DFT results

| formula | case | theory | remark | result |
|---|---|---|---|---|
| Hf2Si2O5N2 glass | reaction Si-O + HCl → Si-Cl + H-O of one molecule with one Si-O bond, at one 1.7 Å bond picked as typical, with the attacked Si bonded to 3 O and 1 N, and the leaving O to 2 Si and 1 Hf at angles of 121° and 127° to the bond, in the product | r2SCAN+rVV10 | a learned potential made the glass; other bonds change too; the molecule splits at another bond first | distance between the attacked Si and the leaving O 3.31 Å; distance between the attacked Si and the Cl of the molecule 2.16 Å; Cl–H distance (Cl from the molecule, H the transferred atom) 2.79 Å; separation between the departing oxygen and the hydrogen being transferred 0.99 Å |
| organosilicate glass (SiCOH) with 25% of its bridges as Si-CH2-Si (Si32C16O48H32 model) | reaction Si-O + CH3OH → Si-OCH3 + H-O of one molecule with one Si-O bond, molecule in place ahead of cleavage of one typical 1.62 Å bond, between the attacked Si center with 3 O and 1 C ligands and a leaving O shared by 2 Si at an angle of 143 degrees | r2SCAN+rVV10 | the glass is a bond-switching model | distance between the attacked Si and the leaving O 1.63 Å; distance between the attacked Si and the O of the molecule 3.80 Å; O–H distance (O from the molecule, H the transferred atom) 0.97 Å; separation between the departing oxygen and the hydrogen being transferred 2.08 Å |